CoZn3Te4 (P-42m) / HSE06 (remark: doubtful) / conduction-band effective mass: 1.52 m_e
Ca2ZnNiRu (Cm) / HISS / net magnetic moment μ: 0.32 μB/atom
B4PAsSb2 (I-42m), (001) in-plane biaxial strain of +1.5% / r2SCAN / V/N: 15.6 A^3/atom
MoIr2CuAl4 (P4mm) / LDA (VWN) / D(E) averaged from about 0.2 eV below to about 0.2 eV above EF: 0.562 states/eV per atom / maximum site-projected spin moment: 0.000 μ_B
AlB3N4 (P-43m), -0.5% axial strain in the [110] direction / PBEsol / V/N: 6.9 A^3/atom
HfNbSi2As2 (P4mm) / PBEsol / in-plane ρλ product: 17.69 10⁻¹⁶ Ω m² / ρ0λ along c: 76.94 10⁻¹⁶ Ω m² / Voigt-Reuss-Hill Poisson ratio ν_VRH: 0.224 / polycrystalline P-wave velocity: 5.974 km/s / shear sound speed (polycrystalline): 3.564 km/s / Debye temperature from elastic wave velocities: 461.2 K
beta-KrF2 / TASK / theoretical VBM–CBM gap: 3.70 eV
hexagonal La2O3 (P-3m1), +1.5% uniaxial strain along [1-100] / r2SCAN0 / theoretical VBM–CBM gap: 6.28 eV [lab value: unstrained La2O3 (P-3m1): band gap = 5.4 eV]
SrNi3 (R-3m) / RPA@r2SCAN (remark: doubtful: it includes the strain energy of another functional's geometry) / heat of formation: 0.04 eV per atom
K2NaI2Br (Immm) / PET-OMat-S (machine-learned potential) (remark: doubtful: the cell and its end members may not have kept one structure) / alloy formation enthalpy from the Immm parent compounds K2NaI3 and K2NaBr3: 5.013 meV per atom
Ga3AlAs4 (P-4m2) / PBEsol / lowest zone-center optical phonon frequency (negative if imaginary): 65.65 cm-1 / Tr(κL)/3 at 300 K: 30.07 W/mK / lattice thermal conductivity perpendicular to the c axis at 300 K: 31.62 W/mK / lattice contribution to the c-axis thermal conductivity at 300 K: 26.96 W/mK / mean κ_lat of the monoisotopic crystal at T = 300 K: 30.48 W/mK
Ta4CuGa (I422) / HSE06 / theoretical VBM–CBM gap: 0.00 eV
AgBSiO4 (I-4) / MS-PBEl / heat of formation: -1.97 eV per atom
ZnIn2O4 (Imma) / LDA (remark: doubtful: it includes the strain energy of another functional's geometry) / heat of formation: -1.81 eV per atom
Cd2Zn2SeTe3 (Cm) / r2SCAN (remark: doubtful) / static k value: 10.8
LuRu3B (Pm-3m) / SevenNet-l3i5 (machine-learned potential) / heat of formation: -0.35 eV per atom